{"formula": "trigonal Hf6VSb2", "sg": "P31m, no. 157", "xc": "DFT (r2SCAN)", "N(E) within ~0.4 eV of EF [states/eV per atom]": 0.729}
{"formula": "tetragonal Sr3TiRuO7", "sg": "I4mm, no. 107", "case": "neutral Sr-site vacancy (V(Sr)) (site 1 of 3), 48 atoms/cell", "xc": "DFT (PBEsol)", "remark": "doubtful", "N(E) within ~0.4 eV of EF [states/eV per atom]": 0.288, "maximum site-projected spin moment [Bohr magnetons]": 0.923}
{"formula": "rhombohedral RhPt3Al4", "sg": "R3, no. 146", "xc": "HISS", "N(E) within ~0.4 eV of EF [states/eV per atom]": 0.352}
{"formula": "tetragonal SrPtZn", "sg": "P4/nmm, no. 129", "case": "neutral Sr-site vacancy (V(Sr)), 24 atoms/cell", "xc": "DFT-LDA", "N(E) within ~0.4 eV of EF [states/eV per atom]": 0.345}
{"formula": "ZrPd5Ag2", "sg": "I4/mmm", "case": "neutral Pd-on-Ag antisite, 32-atom cell", "xc": "SG4", "N(E) within ~0.4 eV of EF [states/eV per atom]": 0.393}
{"formula": "orthorhombic ordered VTa0.5Nb0.5O4", "sg": "Cmm2, no. 35", "case": "neutral Nb-on-vanadium antisite defect (Nb(V)) (site 2 of 2), 24 atoms/cell", "xc": "TPSS", "N(E) within ~0.4 eV of EF [states/eV per atom]": 0.333, "spin polarization near EF [%]": 58.56, "net μ_spin per cell [Bohr magnetons]": 8.025, "maximum site-projected spin moment [Bohr magnetons]": 2.129}
{"formula": "trigonal MoP", "sg": "P3m1, no. 156", "case": "substitutional Pt on the Mo site (Pt(Mo)), substituted fraction x = 1/18", "xc": "DFT (r2SCAN)", "N(E) within ~0.4 eV of EF [states/eV per atom]": 0.373}
{"formula": "rhombohedral Mg3Zn8Al", "sg": "R3m, no. 160", "xc": "hybrid DFT (HSE06)", "remark": "doubtful", "N(E) within ~0.4 eV of EF [states/eV per atom]": 0.222}
{"formula": "tetragonal TiNb2Mo5", "sg": "I4/mmm, no. 139", "case": "substitutional Ta on the Ti site (Ta(Ti)), substituted fraction x = 1/4", "xc": "DFT-LDA", "N(E) within ~0.4 eV of EF [states/eV per atom]": 0.733}
{"formula": "tetragonal CuCr2O4", "sg": "I4_1/amd, no. 141", "case": "substitutional Ga on the Cu site (Ga(Cu)), substituted fraction x = 1/4", "xc": "DFT (PBEsol)", "N(E) within ~0.4 eV of EF [states/eV per atom]": 0.441, "spin polarization near EF [%]": 97.84, "net μ_spin per cell [Bohr magnetons]": 22, "maximum site-projected spin moment [Bohr magnetons]": 2.428}
{"formula": "cubic CaScZn4", "sg": "F-43m, no. 216", "case": "substitutional Hf on the Sc site (Hf(Sc)), substituted fraction x = 1/4", "xc": "DFT (PBEsol)", "N(E) within ~0.4 eV of EF [states/eV per atom]": 0.585}
{"formula": "hexagonal Hf4ZnC2Sb", "sg": "P-6m2, no. 187", "xc": "SOGGA", "N(E) within ~0.4 eV of EF [states/eV per atom]": 0.468}